Calculated properties

Ti2WHfSi4 (#6), +3% equibiaxial strain in (010), other strain components zero
functional: DFT (r2SCAN)
remark: doubtful
strain energy per atom: 31.07 meV per atom

GeS, free-standing 2D crystal, strained +0.75% along both in-plane axes
functional: MACE-MPA-0 (machine-learned potential)
strain energy per atom: 0.707 meV per atom
mean in-plane stress (σxx + σyy)/2 (negative in compression): 0.358 N/m

SnMg2GeO6 (#8), -1.5% equibiaxial strain in (100), other strain components zero
functional: DFT-PBEsol
strain energy per atom: 5.519 meV per atom
half-trace of the in-plane stress tensor (compression negative): -4.684 GPa

baddeleyite-type TaNO, -3.6% uniaxial deformation along [001]
functional: DFT-PBE
strain energy per atom: 17.84 meV per atom
uniaxial stress σ (positive in tension): -14.12 GPa

RuBiO3 (#161), (0001) in-plane biaxial strain of +1.5%
functional: MACE-MPA-0 (machine-learned potential)
strain energy per atom: 3.832 meV per atom
half-trace of the in-plane stress tensor (compression negative): 3.231 GPa

Cr3Se4, free-standing 2D crystal, +2% uniaxial strain along the shortest lattice vector
functional: SevenNet-0 (machine-learned potential)
strain energy per atom: 1.677 meV per atom
σ2D (uniaxial, tensile positive): 1.620 N/m

Hf2Nb2CrN5 (R3m), -1.5% biaxial strain in the (0001) plane
functional: SevenNet-0 (machine-learned potential)
strain energy per atom: 3.876 meV per atom
half-trace of the in-plane stress tensor (compression negative): -3.356 GPa

SnGeSeTe (#26), (100) in-plane biaxial strain of -2%
functional: DFT (LDA)
strain energy per atom: 4.171 meV per atom
half-trace of the in-plane stress tensor (compression negative): -1.341 GPa

MoHfN2 (#187), (0001) in-plane biaxial strain of -3%
functional: PET-OMAD-S (machine-learned potential)
strain energy per atom: 40.99 meV per atom
half-trace of the in-plane stress tensor (compression negative): -19.22 GPa

FeCo3PtNi3 (P4mm), +2% uniaxial strain along [001], other dimensions held
functional: EAM (force field)
strain energy per atom: 2.756 meV per atom
uniaxial stress σ (positive in tension): 3.843 GPa

V4TaHf (#166), (11-20) in-plane biaxial strain of -1.5%
functional: PET-MAD-S 1.6 (machine-learned potential)
strain energy per atom: 4.470 meV per atom
half-trace of the in-plane stress tensor (compression negative): -3.086 GPa

SnGeSi12 (R3m), -1.5% biaxial strain in the (0001) plane
functional: DFT-PBEsol
strain energy per atom: 5.978 meV per atom
half-trace of the in-plane stress tensor (compression negative): -3.061 GPa